Computed values

DFT (PBEsol) run on Mg3Cd4S5Se2 (space group R3m, No. 160) finished: elastic stiffness constant C13 = 40.38 GPa, elastic stiffness constant C33 = 87.57 GPa, elastic stiffness constant C44 = 14.34 GPa, Voigt-Reuss-Hill Poisson ratio ν_VRH = 0.366, vL (polycrystal) = 4.418 km/s, transverse sound velocity vt of the polycrystalline aggregate = 2.032 km/s
HISS run on MgCaTe2 (space group P4/mmm, No. 123) finished: elastic stiffness constant C13 = 21.04 GPa, elastic stiffness constant C33 = 91.52 GPa, elastic stiffness constant C44 = 24.35 GPa, Voigt-Reuss-Hill Poisson ratio ν_VRH = 0.235, vL (polycrystal) = 4.290 km/s, transverse sound velocity vt of the polycrystalline aggregate = 2.524 km/s
DFT (PBEsol) run on Cu2ZnCl4 (space group I-42m, No. 121) finished: elastic stiffness constant C13 = 21.39 GPa, elastic stiffness constant C33 = 35.65 GPa, elastic stiffness constant C44 = 15.97 GPa, Voigt-Reuss-Hill Poisson ratio ν_VRH = 0.312, vL (polycrystal) = 3.185 km/s, transverse sound velocity vt of the polycrystalline aggregate = 1.666 km/s
DFT (r2SCAN) run on LaTeF (space group P-6m2, No. 187) finished: elastic stiffness constant C13 = 34.06 GPa, elastic stiffness constant C33 = 121.0 GPa, elastic stiffness constant C44 = 39.06 GPa, Voigt-Reuss-Hill Poisson ratio ν_VRH = 0.267, vL (polycrystal) = 4.356 km/s, transverse sound velocity vt of the polycrystalline aggregate = 2.456 km/s
hybrid DFT (HSE06) run on BaCa2Ag (space group P4/mmm, No. 123) finished: elastic stiffness constant C13 = 9.78 GPa, elastic stiffness constant C33 = 33.81 GPa, elastic stiffness constant C44 = 8.04 GPa, Voigt-Reuss-Hill Poisson ratio ν_VRH = 0.278, vL (polycrystal) = 2.907 km/s, transverse sound velocity vt of the polycrystalline aggregate = 1.611 km/s
DFT (PBEsol) run on NaLi2AsBr6 (space group R-3, No. 148) finished: elastic stiffness constant C13 = 6.77 GPa, elastic stiffness constant C33 = 17.00 GPa, elastic stiffness constant C44 = 5.95 GPa, Voigt-Reuss-Hill Poisson ratio ν_VRH = 0.249, vL (polycrystal) = 2.680 km/s, transverse sound velocity vt of the polycrystalline aggregate = 1.549 km/s
DFT (PBEsol) run on SrCa2As2 (space group P-3m1, No. 164) finished: elastic stiffness constant C13 = 28.74 GPa, elastic stiffness constant C33 = 44.17 GPa, elastic stiffness constant C44 = 32.45 GPa, Voigt-Reuss-Hill Poisson ratio ν_VRH = 0.268, vL (polycrystal) = 4.387 km/s, transverse sound velocity vt of the polycrystalline aggregate = 2.469 km/s
GFN1-xTB (tight binding) run on BeCu2I4 (space group I-42m, No. 121) finished: elastic stiffness constant C13 = 22.17 GPa, elastic stiffness constant C33 = 45.36 GPa, elastic stiffness constant C44 = 20.06 GPa, Voigt-Reuss-Hill Poisson ratio ν_VRH = 0.270, vL (polycrystal) = 3.008 km/s, transverse sound velocity vt of the polycrystalline aggregate = 1.688 km/s
DFT (PBEsol) run on CsIrTe2 (space group P63/mmc) finished: elastic stiffness constant C13 = 28.40 GPa, elastic stiffness constant C33 = 56.75 GPa, elastic stiffness constant C44 = 23.61 GPa, Voigt-Reuss-Hill Poisson ratio ν_VRH = 0.271, vL (polycrystal) = 3.242 km/s, transverse sound velocity vt of the polycrystalline aggregate = 1.818 km/s
DFT (PBEsol) run on NaGaIn2Br6 (space group R-3, No. 148) finished: elastic stiffness constant C13 = 11.15 GPa, elastic stiffness constant C33 = 19.22 GPa, elastic stiffness constant C44 = 5.81 GPa, Voigt-Reuss-Hill Poisson ratio ν_VRH = 0.353, vL (polycrystal) = 2.234 km/s, transverse sound velocity vt of the polycrystalline aggregate = 1.064 km/s
DFT (PBEsol) run on GdNiAs (space group P6_3/mmc, No. 194) finished: elastic stiffness constant C13 = 75.35 GPa, elastic stiffness constant C33 = 132.8 GPa, elastic stiffness constant C44 = 56.74 GPa, largest local spin magnetic moment μ_spin = 6.964 μB, Voigt-Reuss-Hill Poisson ratio ν_VRH = 0.298, vL (polycrystal) = 4.571 km/s
DFT (PBEsol) run on Hf4WCr (space group P4/mmm, No. 123) finished: elastic stiffness constant C13 = 96.82 GPa, elastic stiffness constant C33 = 172.1 GPa, elastic stiffness constant C44 = 34.66 GPa, largest local spin magnetic moment μ_spin = 0.905 μB, Voigt-Reuss-Hill Poisson ratio ν_VRH = 0.356, vL (polycrystal) = 3.623 km/s
DFT (PBEsol) run on ordered NaBa0.5Sr0.5As (space group P-4m2, No. 115) finished: elastic stiffness constant C13 = 16.26 GPa, elastic stiffness constant C33 = 56.45 GPa, elastic stiffness constant C44 = 10.04 GPa, Voigt-Reuss-Hill Poisson ratio ν_VRH = 0.300, vL (polycrystal) = 3.638 km/s, transverse sound velocity vt of the polycrystalline aggregate = 1.945 km/s
DFT (PBEsol) run on SrZrO2S (space group P4mm, No. 99) finished: elastic stiffness constant C13 = 74.27 GPa, elastic stiffness constant C33 = 88.90 GPa, elastic stiffness constant C44 = 30.21 GPa, Voigt-Reuss-Hill Poisson ratio ν_VRH = 0.312, vL (polycrystal) = 5.736 km/s, transverse sound velocity vt of the polycrystalline aggregate = 2.997 km/s
DFT (PBEsol) run on HgZn7Se8 (space group P3m1) finished: elastic stiffness constant C13 = 39.06 GPa, elastic stiffness constant C33 = 115.9 GPa, elastic stiffness constant C44 = 22.48 GPa, Voigt-Reuss-Hill Poisson ratio ν_VRH = 0.317, vL (polycrystal) = 4.094 km/s, transverse sound velocity vt of the polycrystalline aggregate = 2.118 km/s
rVV10 run on Zr3S3Se2Te (space group R3, No. 146) finished: elastic stiffness constant C13 = 10.81 GPa, elastic stiffness constant C33 = 39.13 GPa, elastic stiffness constant C44 = 9.47 GPa, Voigt-Reuss-Hill Poisson ratio ν_VRH = 0.244
DFT (r2SCAN) run on TiSe (space group P-6m2) finished: elastic stiffness constant C13 = 79.30 GPa, elastic stiffness constant C33 = 283.5 GPa, elastic stiffness constant C44 = 121.3 GPa, Voigt-Reuss-Hill Poisson ratio ν_VRH = 0.215, vL (polycrystal) = 6.234 km/s, transverse sound velocity vt of the polycrystalline aggregate = 3.756 km/s
PBEsol+D3 run on SrPH (space group R3m, No. 160) finished: elastic stiffness constant C13 = 26.77 GPa, elastic stiffness constant C33 = 66.80 GPa, elastic stiffness constant C44 = 36.22 GPa, Voigt-Reuss-Hill Poisson ratio ν_VRH = 0.248, vL (polycrystal) = 4.800 km/s, transverse sound velocity vt of the polycrystalline aggregate = 2.776 km/s
DFT (PBEsol) run on VCr2Rh9 (space group P-3m1, No. 164) finished: elastic stiffness constant C13 = 130.2 GPa, elastic stiffness constant C33 = 571.5 GPa, elastic stiffness constant C44 = 160.0 GPa, largest local spin magnetic moment μ_spin = 1.757 μB, Voigt-Reuss-Hill Poisson ratio ν_VRH = 0.235, vL (polycrystal) = 6.727 km/s
rVV10 run on MgSnGe2O6 (space group R3, No. 146) finished: elastic stiffness constant C13 = 14.82 GPa, elastic stiffness constant C33 = 54.85 GPa, elastic stiffness constant C44 = 20.98 GPa, Voigt-Reuss-Hill Poisson ratio ν_VRH = 0.231
DFT (PBEsol) run on CsLiSe (space group P4/nmm, No. 129) finished: elastic stiffness constant C13 = 13.91 GPa, elastic stiffness constant C33 = 28.35 GPa, elastic stiffness constant C44 = 10.70 GPa, Voigt-Reuss-Hill Poisson ratio ν_VRH = 0.240, vL (polycrystal) = 2.958 km/s, transverse sound velocity vt of the polycrystalline aggregate = 1.730 km/s
DFT (PBEsol) run on Y2LaCu (space group P4mm, No. 99) finished: elastic stiffness constant C13 = 36.39 GPa, elastic stiffness constant C33 = 60.57 GPa, elastic stiffness constant C44 = 27.67 GPa, Drude plasma energy ħω_p averaged over directions = 3.802 eV, ħω_p,ab = 4.203 eV, free-carrier plasma energy in the c direction = 2.834 eV
hybrid DFT (HSE06) run on ScHfP2 (space group P4/mmm) finished: elastic stiffness constant C13 = 37.67 GPa, elastic stiffness constant C33 = 323.2 GPa, elastic stiffness constant C44 = 65.70 GPa, Voigt-Reuss-Hill Poisson ratio ν_VRH = 0.226, vL (polycrystal) = 6.147 km/s, transverse sound velocity vt of the polycrystalline aggregate = 3.658 km/s
DFT (r2SCAN) run on PbAgO2 (space group P4/mmm) finished: elastic stiffness constant C13 = 54.86 GPa, elastic stiffness constant C33 = 121.0 GPa, elastic stiffness constant C44 = 19.80 GPa, Voigt-Reuss-Hill Poisson ratio ν_VRH = 0.337, vL (polycrystal) = 4.145 km/s, transverse sound velocity vt of the polycrystalline aggregate = 2.053 km/s